Computed values

Compound	Space group	Method	Mean atomic volume [A^3/atom]
Ba1 Cd1 F1 P1	R$\bar{3}$m, No. 166	r²SCAN	23.5